Formula & Symmetry & Functional & Remark & Energy of formation [eV/atom] \\
\hline
SrCaCdAsP & Cmc21 & HSE06 & - & -1.07 \\
B$_6$AsP$_3$Sb$_2$ & P1, No. 1 & PET-OMat-S (machine-learned potential) & - & -0.02 \\
La$_2$Mn$_2$O$_3$S$_2$ & I4/mmm, No. 139 & LDA & doubtful: it includes the strain energy of another functional's geometry & -2.35 \\
ordered SnS$_{0.5}$Te$_{1.5}$ & Cm, No. 8 & r²SCAN+D3(BJ) & - & -0.17 \\
BaSc2S2Se2 & Cccm & AM05 & doubtful: it includes the strain energy of another functional's geometry & -1.72 \\
MgZr$_3$Ti$_2$ & P4/mmm, No. 123 & r²SCAN & - & 0.03 \\
CaAgZn$_2$Al & Imm2, No. 44 & vdW-DF3-opt2 & doubtful: it includes the strain energy of another functional's geometry & -0.26 \\
ScNbAs & P4/nmm & HSE06 & doubtful: it includes the strain energy of another functional's geometry & -1.03 \\
Mg3Sc2Au2Zn & P-4m2 & SevenNet-l3i5 (machine-learned potential) & - & -0.48 \\
Zr$_2$P$_2$O & C2/m, No. 12 & MACE-MPA-0 (machine-learned potential) & - & -1.67 \\
PdNiF$_6$ & R$\bar{3}$, No. 148 & r²SCAN & - & -1.79 \\
trigonal BaNbBiO₆ & P312, No. 149 & r²SCAN & - & -2.25 \\